Computed values

ionizing electron collision that splits a free ScH molecule to give H + Sc⁺ + 2e / CCSD(T)//ωB97X-D3(BJ) (remark: not checked against measurements; a ground state's spin is unsure) / thermodynamic threshold (T = 0 K) 8.82 eV
the gas-phase ion-pair formation e⁻ + BCl2(NEt2) → BCl2⁻ + NEt2⁺ (rearranged) + e⁻ / r2SCAN-D4//ωB97X-D3(BJ) (remark: not checked against measurements) / thermodynamic threshold (T = 0 K) 9.11 eV
gas-phase dissociative ionization e⁻ + Te(NMe2)2 → Te(NMe2)⁺ + NMe2 + 2 e⁻ / PBE0-D3(BJ)//ωB97X-D3(BJ) (remark: not checked against measurements) / thermodynamic threshold (T = 0 K) 9.13 eV
ionizing collision of an electron with a free SI₂ molecule producing SI + I⁺ + 2e / r2SCAN-D4//ωB97X-D3(BJ) (remark: not checked against measurements) / thermodynamic threshold (T = 0 K) 11.92 eV
the gas-phase ion-pair formation e⁻ + Mo(CO)2(NH3) → Mo(CO)(NH3)⁻ + CO⁺ + e⁻ / r2SCAN-D4//ωB97X-D3(BJ) (remark: not checked against measurements; the double hybrid and the other functionals disagree; a ground state's spin is unsure) / thermodynamic threshold (T = 0 K) 15.37 eV
the gas-phase dissociative electron attachment e⁻ + GeF(OH)2 → GeF(OH) + OH⁻ / CCSD(T)//ωB97X-D3(BJ) (remark: not checked against measurements) / thermodynamic threshold (T = 0 K) 0.21 eV
gas-phase dissociative electron attachment e⁻ + Sn(NHMe)(NEtMe) → Sn(NHMe)⁻ + NEtMe / r2SCAN-D4//ωB97X-D3(BJ) (remark: not checked against measurements) / thermodynamic threshold (T = 0 K) 1.75 eV
NbO(NH₂)⁻ + NH₂ channel of dissociative attachment to NbO(NH₂)₂ in the gas phase / r2SCAN-D4//ωB97X-D3(BJ) (remark: not checked against measurements; a ground state's spin is unsure) / thermodynamic threshold (T = 0 K) 3.43 eV
Ir⁺ + OAc⁻ ion-pair channel in electron collisions with gas-phase Ir(OAc) / r2SCAN-D4//ωB97X-D3(BJ) (remark: not checked against measurements; a ground state's spin is unsure) / thermodynamic threshold (T = 0 K) 8.96 eV
gas-phase dissociative electron attachment e⁻ + Nb(NtBu)F → NbF + NtBu⁻ / ωB97M-V//ωB97X-D3(BJ) (remark: not checked against measurements) / thermodynamic threshold (T = 0 K) 4.94 eV
dissociative electron attachment to gas-phase TeOBr yielding Br⁻ and TeO / CCSD(T)//ωB97X-D3(BJ) (remark: not checked against measurements) / thermodynamic threshold (T = 0 K) -1.26 eV
the gas-phase dissociative ionization e⁻ + Sn(OH)(acac) → Sn(acac) + OH⁺ + 2 e⁻, acac: acetylacetonato / PBE0-D3(BJ)//ωB97X-D3(BJ) (remark: not checked against measurements) / thermodynamic threshold (T = 0 K) 16.88 eV
the gas-phase dissociative electron attachment e⁻ + AsO2F → AsOF⁻ + O / PBE0-D3(BJ)//ωB97X-D3(BJ) (remark: not checked against measurements) / thermodynamic threshold (T = 0 K) 1.20 eV
the gas-phase ion-pair formation e⁻ + CF3CH2OH → CF3CH2⁺ (rearranged) + OH⁻ + e⁻, parent molecule: 2,2,2-trifluoroethanol / r2SCAN-D4//ωB97X-D3(BJ) (remark: not checked against measurements) / thermodynamic threshold (T = 0 K) 11.17 eV
gas-phase ion-pair formation e⁻ + Nb(OMe)2 → Nb(OMe)⁺ + OCH3⁻ + e⁻ / r2SCAN-D4//ωB97X-D3(BJ) (remark: not checked against measurements) / thermodynamic threshold (T = 0 K) 9.77 eV
gas-phase dissociative electron attachment e⁻ + SiH3(NMe2) → SiH2(NMe2)⁻ + H / r2SCAN-D4//ωB97X-D3(BJ) (remark: not checked against measurements) / thermodynamic threshold (T = 0 K) 2.60 eV
gas-phase ion-pair formation e⁻ + ZnCl(NEt2) → ZnCl⁻ + NEt2⁺ (rearranged) + e⁻ / ωB97M-V//ωB97X-D3(BJ) (remark: not checked against measurements) / thermodynamic threshold (T = 0 K) 5.90 eV
the gas-phase dissociative electron attachment e⁻ + c-C4H2F6 → C4H2F5⁻ (SMILES F[C]1CC(F)(F)C1(F)F) + F, parent molecule: 1,1,2,2,3,3-hexafluorocyclobutane / B2GP-PLYP-D3(BJ)//ωB97X-D3(BJ) (remark: not checked against measurements) / thermodynamic threshold (T = 0 K) 3.24 eV
the gas-phase dissociative electron attachment e⁻ + MgClBr → MgCl + Br⁻ / CCSD(T)//ωB97X-D3(BJ) (remark: not checked against measurements) / thermodynamic threshold (T = 0 K) 0.85 eV
dissociative electron attachment to gas-phase CoClBr₂ yielding Cl⁻ and CoBr₂ / B2GP-PLYP-D3(BJ)//ωB97X-D3(BJ) (remark: not checked against measurements) / thermodynamic threshold (T = 0 K) -1.73 eV
the gas-phase dissociative ionization e⁻ + AuH → Au + H⁺ + 2 e⁻ / PBE0-D3(BJ)//ωB97X-D3(BJ) (remark: not checked against measurements) / thermodynamic threshold (T = 0 K) 16.58 eV
gas-phase ion-pair formation e⁻ + Si(OtBu)3 → Si(OtBu)2⁺ + OtBu⁻ + e⁻ / B2GP-PLYP-D3(BJ)//ωB97X-D3(BJ) (remark: not checked against measurements) / thermodynamic threshold (T = 0 K) 9.00 eV
gas-phase dipolar dissociation e⁻ + MnBr(CO)₅ → MnBr(CO)₄⁻ + CO⁺ + e⁻ / r2SCAN-D4//ωB97X-D3(BJ) (remark: not checked against measurements) / thermodynamic threshold (T = 0 K) 12.52 eV
gas-phase reaction e + RuF(CO)₂ → CO⁺ + RuF(CO) + 2e / r2SCAN-D4//ωB97X-D3(BJ) (remark: not checked against measurements) / thermodynamic threshold (T = 0 K) 16.48 eV
dissociative electron attachment to gas-phase V(O)H yielding O⁻ and VH / PBE0-D3(BJ)//ωB97X-D3(BJ) (remark: not checked against measurements) / thermodynamic threshold (T = 0 K) 4.69 eV
the gas-phase dissociative electron attachment e⁻ + RuOI → RuI⁻ + O / ωB97M-V//ωB97X-D3(BJ) (remark: not checked against measurements; a ground state's spin is unsure) / thermodynamic threshold (T = 0 K) 2.94 eV
dissociative electron attachment to gas-phase PHCl₂ yielding Cl⁻ and PHCl / ωB97M-V//ωB97X-D3(BJ) (remark: not checked against measurements) / thermodynamic threshold (T = 0 K) -0.20 eV
ionizing collision of an electron with a free MoCl₄I molecule producing MoCl₃I + Cl⁺ + 2e / PBE0-D3(BJ)//ωB97X-D3(BJ) (remark: not checked against measurements) / thermodynamic threshold (T = 0 K) 14.89 eV
the gas-phase dissociative ionization e⁻ + SiH3(iPr-amd) → SiH3⁺ + iPr-amd + 2 e⁻, iPr-amd: N,N'-diisopropylacetamidinato / B2GP-PLYP-D3(BJ)//ωB97X-D3(BJ) (remark: not checked against measurements) / thermodynamic threshold (T = 0 K) 11.99 eV
dissociative electron ionisation of an isolated MoO₂FCl molecule into MoO₂Cl⁺, atomic fluorine and 2 outgoing electrons / CCSD(T)//ωB97X-D3(BJ) (remark: not checked against measurements; some of this molecule's thresholds have a large triples correction) / thermodynamic threshold (T = 0 K) 14.83 eV
ZnCl₂⁻ + PH₃ channel of dissociative attachment to ZnCl₂(PH₃) in the gas phase / ωB97M-V//ωB97X-D3(BJ) (remark: not checked against measurements) / thermodynamic threshold (T = 0 K) -0.72 eV
the gas-phase dissociative electron attachment e⁻ + Al(OSiH3) → Al + SiH3O⁻ / r2SCAN-D4//ωB97X-D3(BJ) (remark: not checked against measurements) / thermodynamic threshold (T = 0 K) 2.60 eV